{"compound": "amino-functionalized HfO2(001) (monoclinic phase, μ-NH2 coverage 3.8/nm², μ-OH coverage 3.8/nm²)", "system": "reaction O-H* + MoCl5 → O-MoCl4* + HCl, 1.06 nm² cell", "method": "optB88-vdW//r2SCAN+rVV10", "remark": "r2SCAN+rVV10 missed its lab check on barriers; the adsorbed molecule has a nearly broken bond; the slab has a lower form", "activation energy from the adsorbed state [eV]": 0.53}
{"compound": "bare TiN(100)", "system": "reaction Mo(cht)(CO)3 → Mo(cht)(CO)2* + CO* (Mo(cht)(CO)3 = tricarbonyl(cycloheptatriene)molybdenum) at a full inhibitor layer of aniline (bound by aniline → C6H6N* + ½ H2; 4.5 per nm²), 1.78 nm² cell, gas at 10 Pa", "method": "transition-state theory on r2SCAN+rVV10", "remark": "not checked against measurements; from a constrained structure, not a true saddle; the final products' energy is unknown; the inhibitors move aside, over an unknown barrier; with estimated vibrations", "log10 of the net turnover frequency in s⁻¹ at 150 °C, neglecting competing reactions": -54.2, "log10 of the net turnover frequency in s⁻¹ at 250 °C, neglecting competing reactions": -44.5, "log10 of the net turnover frequency in s⁻¹ at 350 °C, neglecting competing reactions": -37.8}
{"compound": "clean W(110)", "system": "reaction Mo(NtBu)2(NMe2)2 → Mo(NtBu)2(NMe2)* + NMe2* (Mo(NtBu)2(NMe2)2 = bis(tert-butylimido)bis(dimethylamido)molybdenum) at a full inhibitor layer of butanethiol (bound by BuSH → C4H9S* + ½ H2; 6.1 per nm²), 1.48 nm² cell, gas at 10 Pa", "method": "transition-state theory on r2SCAN+rVV10", "remark": "not checked against measurements; a surface atom is drawn up, over an unknown barrier; from a constrained structure, not a true saddle; the final products' energy is unknown; with estimated vibrations", "log10 of the net turnover frequency in s⁻¹ at 150 °C, neglecting competing reactions": -107.1, "log10 of the net turnover frequency in s⁻¹ at 250 °C, neglecting competing reactions": -87.9, "log10 of the net turnover frequency in s⁻¹ at 350 °C, neglecting competing reactions": -74.9}
{"compound": "a-SiO2 slab with 4.1 surface OH per nm²", "system": "bis(ethylcyclopentadienyl)ruthenium adsorbed on a full inhibitor layer of (dimethylamino)dimethyl(3,3,3-trifluoropropyl)silane (bound by SiMe2(C2H4CF3)(NMe2) + H* → SiC5H10F3* + C2H7N; 2.1 per nm²), 1.45 nm² cell", "method": "optB88-vdW//r2SCAN+rVV10", "remark": "not checked against measurements; one patch of a glass that a learned potential made; the slab has a lower form", "adsorption energy for molecular (undissociated) adsorption, negative if favourable [eV]": -1.09}